Calculated properties

Task: estimate the rev-vdW-DF2 result for the reaction Ti(N(CH3)2)(NH2)(Cp)* + H* → Ti(NH2)(Cp)* + HN(CH3)2* on N/Ti-terminated TiN(100) (remark: the saddle is only one stage's, and another may be higher; DFT didn't follow the whole path).
Answer: length of the breaking Ti-N bond in the transition state 2.19 Å, forming N-H bond distance at the TS 1.39 Å, abs(ν_imag) at the TS, rigid slab 1290 cm-1, net QTAIM charge on the adsorbate in the transition state 0.23 e and ZPE difference between transition state and initial state 0.02 eV

Q: What does rev-vdW-DF2 give for the reaction Ti(CH3NCH2)(N(CH3)2)2(Cp)* → Ti(N(CH3)2)2(Cp)* + CH3NCH2* on Si-terminated C49-TiSi2(021) (axes a < c < b)?
A: The length of the breaking Ti-N bond in the transition state is 3.39 Å, the abs(ν_imag) at the TS, rigid slab is 121 cm-1, the net QTAIM charge on the adsorbate in the transition state is -1.71 e and the ZPE difference between transition state and initial state is 0.00 eV.